Computed values

crystal & symmetry & case & functional & remark & result \\
\hline
clean MgO(100) & - & ordered monolayer of the amine C6H7N (R-NH2 → RNH2*, R = phenyl), Γ = 3.25 molecules nm⁻², 2/cell & rev-vdW-DF2 & this kind of calculation missed its lab check; such tilts were far too large & average inclination of the tails to the substrate normal 54.5 ° \\
oxygen interstitial (O_i) in amorphous Ga-Zn oxide with Ga:Zn = 5:1 & - & site hosting a peroxide (O₂²⁻) unit at defect charge 0, one O lying 1.92 and 2.02 Å from two Ga atoms, the other 1.99 Å from Zn and 2.05 Å from Ga & r2SCAN & a learned potential made the glass; not checked against measurements, and a related check on crystals missed; a single hole may be bound too weakly; one site in one model & transition level ε(0/1−) measured down from the CBM 1.69 eV; transition level ε(1−/2−) measured down from the CBM 1.59 eV; transition level ε(0/1−) measured from the VBM 0.55 eV; transition level ε(1−/2−) measured from the VBM 0.64 eV \\
Ga$_{2}$O$_{3}$ in the amorphous state & - & Ga atom (neighbours O at 1.85, 1.87 and 1.91 Å; H at 1.54 Å; nearest metal Ga at 3.02 Å; 1.54 Å from the defect) at interstitial H (charge -1; as H on metal; nearest metals Ga at 1.5 Å, Ga at 2.2 Å, Ga at 2.7 Å, Ga at 2.8 Å and Ga at 2.9 Å) & r2SCAN & such values missed their lab check; a learned potential made the glass; usually not the lowest form at this charge & ⁷¹Ga quadrupolar coupling constant C_Q 23.4 MHz; η (EFG) 0.82 \\
C on N's site with added H near the interface of Al2O3 on GaN(0001) & - & 6.1 Å into the GaN from interface 2, the N face, (000-1), of GaN against Al2O3 & TASK & one site in one model; shallow levels aren't counted & charge state stable throughout the band gap of GaN 0.00 e \\
aqueous HF/H$_{3}$O⁺ cleavage of the Si-H bond in SiH$_{3}$-H & - & 3 additional explicit water molecules, 1 M preassociated etchant, direct pathway without adduct formation & ωB97M-V/C-PCM//B3LYP-D4 & this method missed its lab check & Gibbs free energy of the reactant complex relative to the separated reactants at 25 °C 35.6 kJ mol⁻¹; ΔG$_{TS}$ relative to the free reactants at 25 °C (Si–F formed, Si–H broken, 3 H transferred) 109.9 kJ mol⁻¹; ΔG(separated reactants → product complex) at 25 °C -52.7 kJ mol⁻¹ \\
reaction AlH2(Me-amd)* → AlH(Me-amd)* + H* on Al-terminated NiAl(100) & - & Me-amd: N,N'-dimethylacetamidinate & harmonic transition-state theory on rev-vdW-DF2 & this method missed its lab check on barriers & log₁₀ of the forward rate constant k$_{f}$ (s⁻¹) at 200 °C 7.8; log₁₀ of the forward rate constant k$_{f}$ (s⁻¹) at 300 °C 8.8; log₁₀ of the forward rate constant k$_{f}$ (s⁻¹) at 400 °C 9.6; log₁₀(k_−1/s⁻¹), reverse step, per site with θ = 1 for each reacting adsorbate, T = 300 °C 9.3; common logarithm of the reaction probability per molecule striking the surface from the gas at 300 °C 0.0 \\
oxygen vacancy near the interface of (1$\bar{1}$00)-oriented GaN with SiO$_{2}$ & - & at a depth of 3.9 Å in amorphous SiO$_{2}$ from interface 1, 2-fold coordinated by Si & HSE06 & one site in one model; this method missed its lab check; includes rebonding & configuration-coordinate difference ΔQ between the +2 and 0 charge states 12.8 amu^½ Å \\
asymmetric coincidence-site-lattice GB in bcc Mo, Σ = 75, 52.2°, (3 $\bar{4}$ 0)/(2 $\bar{1}$1 10), with S interstitial & - & site ranked 67 of 93 by stability with a machine-learned interatomic potential (1 = most stable), 0.67 solute atoms/nm² & LAK + Landauer transport & the same calculation in r2SCAN missed its lab check on pure metals' clean boundaries & added area-specific resistance vs. the undoped boundary 0.046 fΩ m²; areal resistance 1.04 fΩ m²; mean reflection coefficient for electrons arriving from the (3 $\bar{4}$ 0) grain 54.6 %; mean reflection coefficient for electrons arriving from the (2 $\bar{1}$1 10) grain 53.9 %; Landauer conductance per unit area 0.5195 ×10¹⁵ S/m² \\
α-cristobalite SiO$_{2}$(101) with 4.9 Q³ silanols/nm² & - & surface O atom (bonded to Si, and to P of the adsorbate; 0.1 Å above the adsorbate-free surface's top heavy atom) beside the adsorbed product of the step O-H* + PO(OMe)3 → O-PO(OMe)2* + MeOH, θ = 0.61 nm⁻² & r²SCAN ΔSCF on r²SCAN+rVV10 geometries & its lab check passed, but had no case like this; the product may have lower forms & O 1s BE (vs. E$_{vac}$ of the adsorbate-free surface, one-point calibration to experiment) 538.95 eV; ΔBE(O 1s) vs. the substrate peak 0.97 eV; initial-state component of the O 1s binding energy shift with respect to the substrate line 0.91 eV; O 1s core-level shift from the substrate line (final-state part only) 0.06 eV \\
rutile SnO$_{2}$ & #136 & Zn$_\text{Sn}$ defect, total magnetic moment 3 μB for q = +1 and 2 μB for q = 0 & r2SCAN & the same atoms are lower as another defect; one charge would lose its carrier to a band; from an extrapolated curve; such barriers missed their lab check, and real ones can be far lower & classical e⁻ capture barrier (CCD curve crossing, q$_{initial}$ = +1) 2.13 eV \\
In$_{2}$O$_{3}$(111) (bixbyite, clean surface) & - & surface In atom (bonded to 5 O, and to Br of the adsorbate; 0.9 Å below the adsorbate-free surface's top heavy atom; one of 2 alike) beside reacted HBr (split into Br (on In) and H (on O)), θ = 0.56 nm⁻² & PBEsol ΔSCF on r²SCAN+rVV10 geometries & its lab check passed, but had no case like this; other products may be lower & ΔBE(In 3d5/2) vs. the substrate peak 0.24 eV \\
the reaction NH* → H* + N* on Al/Co-terminated CoAl(110) precovered with 14.3 Al per nm² & - & 0.91 nm² cell & r²SCAN+rVV10//rev-vdW-DF2 & not checked against measurements; the surface itself rearranges; the slab's lower magnetic state isn't used & reaction energy with each species adsorbed separately 0.03 eV \\
amorphous phase of In-Ga-Zn-O with 5:1:3 cation stoichiometry & - & In atom (neighbours O at 2.03, 2.09, 2.12 and 2.39 Å; H at 1.80 Å; nearest metal Zn at 3.25 Å; 1.8 Å from the defect) at an O vacancy holding two H (charge 0; as two H on metals; the missing O was bonded to 2 In, 1 Ga and 1 Zn; nearest metals Zn at 2.1 Å, Ga at 2.1 Å, In at 2.2 Å, In at 2.3 Å and In at 3.4 Å) & LAK on r²SCAN geometries & such values missed their lab check, which had only other elements; a learned potential made the glass & nuclear quadrupole interaction constant C_Q(¹¹⁵In) -160 MHz; η (EFG) 0.50 \\
amorphous In-Zn oxide (In:Zn = 2:1) & - & In atom (bonded to 6 O; 3.71 Å from the defect) at an O vacancy holding one H (charge -1; as H on metal; the missing O was bonded to 4 In; nearest metals In at 2.0 Å, In at 2.2 Å, In at 2.3 Å, In at 2.6 Å and Zn at 3.5 Å) & HSE06 on r²SCAN geometries & such values missed their lab check, which had only other elements; a learned potential made the glass; it may ionize in a larger cell; metals trap two of the electrons, and in HSE06 such forms are almost never as stable as charge +1; the sign means little, as η is near 1 & nuclear quadrupole interaction constant C_Q(¹¹⁵In) 111 MHz \\
amorphous In-Ga-Zn oxide (In:Ga:Zn = 1:3:2) & - & Ga atom (bonded to 4 O; 3.79 Å from the defect) at an O vacancy holding one H (charge -1; as H on metal; the missing O was bonded to 2 Ga and 1 Zn; nearest metals Ga at 1.5 Å, Ga at 1.6 Å, Zn at 2.0 Å, Ga at 3.5 Å and Zn at 3.5 Å) & LAK on r²SCAN geometries & such values missed their lab check; a learned potential made the glass; metals trap two of the electrons, and in HSE06 such forms are almost never as stable as charge +1 & ⁷¹Ga quadrupolar coupling constant C_Q 24.5 MHz \\
wurtzite GaN & #186 & Cd$_\text{Ga}$-Zn$_\text{Ga}$ complex, total magnetic moment 1 μB for q = -1 and 0 μB for q = -2, metastable configuration at q = -2 & DD-r²SCAN & the pair isn't bound at some charges; such values missed their lab check & emission FWHM at 0 K for electron capture in charge state -1 0.39 eV; luminescence band width at 0 K for capture of a hole by the defect with charge -2 0.34 eV \\
gas-phase ion-pair formation e⁻ + SiH2(NMe2) → SiH2⁻ + NMe2⁺ (rearranged) + e⁻ & - & - & r²SCAN-D4//ωB97X-D3(BJ) & not checked against measurements & reaction threshold energy from thermochemistry at 0 K 7.71 eV \\
bare Si$_{0.5}$Ge$_{0.5}$(100) in the p(2×2) buckled-dimer reconstruction & - & C atom (in C4H10AlO; bonded to 3 H and C; one of 2 alike) of reacted AlMe2(OiPr) (split into C4H10AlO (on Ge and Si) and CH3 (on Si)), θ = 0.82 nm⁻² & HSE06 ΔSCF on r²SCAN+rVV10 geometries & its lab check passed, but had no case like this; one random arrangement of the alloy; other products may be lower & C 1s BE (vs. E$_{vac}$ of the adsorbate-free surface, one-point calibration to experiment) 290.33 eV \\
amorphous ternary oxide containing indium and zinc in a mole ratio of 1 to 2 & - & O atom (bonded to 3 In; 3.84 Å from the defect) at interstitial H (charge -1; as H on metal; nearest metals Zn at 1.7 Å, Zn at 2.0 Å, In at 2.0 Å, In at 2.8 Å and Zn at 3.3 Å) & r2SCAN & such values missed their lab check; a learned potential made the glass; it may ionize in a larger cell; usually not the lowest form at this charge & ¹⁷O quadrupole coupling C_Q (eQV_zz/h) 5.08 MHz; η (EFG) 0.28 \\
rutile (TiO$_{2}$) & - & Pt$_\text{Ti}$ defect, total magnetic moment 0 μB for q = 0 and 1 μB for q = -1 & DD-r²SCAN & depends on the cell's size; the host also self-traps holes; from an extrapolated curve; such barriers missed their lab check, and real ones can be far lower & Marcus barrier for valence-band hole capture by the -1 charge state 1.88 eV \\
amorphous InGaZnO$_{4}$ surface carrying 6.9 × 10¹⁴ OH/cm² & - & band of the O-H stretch of OH bonded to Ga (one mode per cell) at the reacting site before the step O-ZrCl3* + H2O → O-ZrCl2(OH)* + HCl (earlier: ZrCl4 binds at O-H and loses Cl as HCl), computational cell 1.2 nm² in area & PBEsol & one small patch, and a learned potential made the glass; other bonds also changed, which the equation doesn't show & average interatomic distance in the bonds that stretch 0.973 Å \\
hafnon (HfSiO$_{4}$) & - & Al$_\text{Si}$-Si$_\text{Hf}$ complex, charge 0, spin 1/2, about C1 symmetry, nucleus: Si with 4 O at 1.57 to 1.64 Å, 2.77 Å from the atom with the most spin & DD-PBE0 on HSE06 geometries & a lower, rearranged state exists; the isotropic part lacks core polarization & isotropic hyperfine constant a(²⁹Si) 16.5 MHz; ²⁹Si dipolar hyperfine coupling T (A∥ = a$_{iso}$ + 2T) 0.60 MHz \\
alpha-Al2O3 & R-3c & Zn on Al's site next to a vacancy of O, charge +2, spin 1/2, about C1 symmetry, nucleus: O with 3 Al at 1.85 to 1.99 Å and 1 Zn at 1.90 Å, 3.87 Å from the atom with the most spin, mean of 2 alike & DD-PBE0 on HSE06 geometries & - & ¹⁷O A$_{iso}$ -28.2 MHz; electron–nuclear dipolar coupling constant T for ¹⁷O (A∥ = A$_{iso}$ + 2T) -33.4 MHz; e²qQ/h for ¹⁷O -5.68 MHz; Voronoi spin population of the atom 0.194 electrons \\
reaction Al(N(CH3)2)2(hfac)* → Al(N(CH3)2)2* + hfac* on Al/Cu-terminated η2-CuAl(001) (axes b < c < a) & - & hfac: hexafluoroacetylacetonate & harmonic transition-state theory on optB88-vdW//rev-vdW-DF2 & the same calculation in rev-vdW-DF2 missed its lab check on barriers; the barrier may be too low, as DFT didn't follow the whole path & log₁₀ of the forward rate constant k$_{f}$ (s⁻¹) at 200 °C 3.9; log₁₀ of the forward rate constant k$_{f}$ (s⁻¹) at 300 °C 5.4; log₁₀ of the forward rate constant k$_{f}$ (s⁻¹) at 400 °C 6.5; log₁₀(k_−1/s⁻¹), reverse step, per site with θ = 1 for each reacting adsorbate, T = 300 °C 7.2; common logarithm of the reaction probability per molecule striking the surface from the gas at 300 °C 0.0 \\